First-principles data

Q: What does HISS give for a two-dimensional crystal of VMgI$_{4}$ (space group P2/m) (layer count 2)?
A: The largest on-site spin moment is 2.836 Bohr magnetons.

Task: estimate the DFT-PBEsol result for Cd2ZnSeSTe (space group Cm).
Answer: density ρ 5.432 g/cm^3, mean NN distance 2.536 angstrom, unit-cell parameter a 22.22 angstrom, cell parameter along the b axis 4.218 angstrom, c-axis length 7.303 angstrom and conventional-cell β 109.1 °

Q: What does DFT-r2SCAN give for a K-on-Rb substitution in AgRbCsSb (space group P2$_{1}$/m) (1 in every 8 substituted)?
A: The unit-cell parameter a is 6.674 angstrom, the cell parameter along the b axis is 6.624 angstrom, the c-axis length is 7.539 angstrom, the mean distance between the dopant and its 15 nearest neighbours is 4.143 angstrom and the per-atom volume change ΔV/V$_{0}$ is -0.683 %.

Task: estimate the r2SCAN+rVV10 result for neutral antisite Al on the Li sublattice in AlLiRb$_{2}$H$_{6}$ (space group P$\bar{3}$m1) (60-atom host supercell, chemical potentials taken from the elemental phases).
Answer: E$_{f}$ 3.44 eV

Task: estimate the HSE03 result for a neutral Zr-on-Hf antisite (site 2 of 6) in Hf6ZrNbN8 (space group Cm) (48-atom cell).
Answer: density of states within about 0.4 eV of the Fermi energy 0.285 states/eV per atom

Q: What does SG4 give for neutral antisite As on the P sublattice (site 1 of 2) in ordered AlP$_{0.75}$As$_{0.25}$ (space group Pmm2) (32-atom host supercell, chemical potentials taken from the elemental phases)?
A: The E$_{f}$ is 0.31 eV.

Q: What does DFT (LDA) give for ZnMgSi$_{2}$O$_{6}$ (space group C2/c) (remark: doubtful: it includes the strain energy of another functional's geometry)?
A: The heat of formation is -2.88 eV/atom.

Q: What does DFT (LDA) give for the (1 1 0) face of La$_{4}$SbSe$_{2}$S (space group Imma) (15.2 Å thick) (remark: doubtful)?
A: The density of states within about 0.2 eV of the Fermi energy is 0.450 states/eV per atom.

Q: What does DFT-PBEsol give for Mo$_{6}$Ta$_{5}$Hf (space group Immm)?
A: The density of states within about 0.4 eV of the Fermi energy is 0.882 states/eV per atom, the isotropic shear modulus μ (Hill approximation) is 70.30 GPa, the isotropic Young's modulus in the Voigt–Reuss–Hill (VRH) scheme is 191.6 GPa, the ν$_{VRH}$ is 0.363, the longitudinal acoustic velocity (polycrystalline average) is 4.844 km s⁻¹ and the transverse sound velocity v$_{t}$ of the polycrystalline aggregate is 2.248 km s⁻¹.

Task: estimate the WC result for a Be-on-Pt substitution in half-Heusler PtTiGe (1 in every 8 substituted) (remark: doubtful: it includes the strain energy of another functional's geometry).
Answer: energy of substitution 3.52 eV

Q: What does r2SCAN+D3(BJ) give for a neutral missing In atom (next to 12 Rh) in In$_{3}$Rh$_{7}$ (space group P$\bar{1}$) (30 atoms per supercell)?
A: The density of states within about 0.4 eV of the Fermi energy is 1.079 states/eV per atom.

Q: What does DFT-r2SCAN give for Pb substituting for Cu (site 1 of 2) in Cu3AsS4 (space group I-42m) (1 in 15)?
A: The unit-cell parameter a is 5.388 angstrom, the c-axis length is 10.42 angstrom, the mean distance between the dopant and its 4 nearest neighbours is 2.793 angstrom and the per-atom volume change ΔV/V$_{0}$ is 4.357 %.

Task: estimate the SG4 result for a neutral Ir vacancy in WMoRuIr (space group Pmmm) (32-atom cell).
Answer: density of states within about 0.4 eV of the Fermi energy 0.787 states/eV per atom

Q: What does DFT-r2SCAN give for the (100) surface of AgCd2GaO4 (space group I-42m) (5.1 Å film)?
A: The surface formation energy is 1.23 J m⁻².

Q: What does DFT (LDA) give for a Pb-on-In substitution (site 2 of 2) in ordered MgIn$_{0.8}$Ga$_{0.2}$ (space group P4/mmm) (1 in every 16 substituted) (remark: doubtful: it includes the strain energy of another functional's geometry)?
A: The energy of substitution is -0.03 eV.

Task: estimate the DFT (LDA) result for a neutral Ti interstitial in Ti6N2O (space group P-31m) (27-atom cell).
Answer: density of states within about 0.4 eV of the Fermi energy 0.712 states/eV per atom